Computed values

compound, space group, system, functional, result
Fe5Pt5Pd2, -, "(100) film, about 12 Å thick (on the ordered crystal's own axes)", HSE06, "near-Fermi-level density of states (DOS, window half-width ≈ 0.2 eV) 0.406 states/eV per atom; spin polarization near the Fermi level -30.81 %; maximum site-projected spin moment 3.630 μB"
Ti3Nb3Al10, Cmmm, "neutral Ti antisite on the Al site (Ti_Al) (next to 8 Al and 4 Nb), 32-atom cell, from the pure elements", PBEsol, defect formation energy 0.11 eV
Nb3Ru4Ga, R-3m, "neutral Nb monovacancy (V_Nb) (14-fold site), 32-atom cell", r2SCAN, "near-Fermi-level density of states (DOS, window half-width ≈ 0.4 eV) 0.555 states/eV per atom"
Ni6In2SnSb, Pmm2, -, HSE06, "near-Fermi-level density of states (DOS, window half-width ≈ 0.4 eV) 0.390 states/eV per atom"
MoRuGe, -, "(11-20) film, about 8 Å thick (on the ordered crystal's own axes), with W for the outermost Ru", PBEsol, workfunction 4.70 eV
Ba2SrCa, F-43m, "neutral Ba antisite on the Ca site (Ba_Ca), 32-atom cell", r2SCAN, mean radial shift ⟨Δr⟩ of the defect's first neighbours (negative if inward) 0.069 Å; maximum host-atom displacement 0.074 Å
Ta6WMo5, Immm, -, r2SCAN, length of lattice vector a 4.558 Å; b-axis length 6.439 Å; c 13.62 Å
TiTaNi2Al3Si, Pmm2, -, PBEsol, "near-Fermi-level density of states (DOS, window half-width ≈ 0.4 eV) 0.675 states/eV per atom; Voigt–Reuss–Hill shear modulus 56.74 GPa; aggregate Young's modulus Y (VRH) 151.8 GPa; highest Γ-point phonon frequency of the simulation cell 436.8 1/cm; Poisson's ratio (Hill) 0.338; polycrystalline P-wave velocity 5.845 km s⁻¹"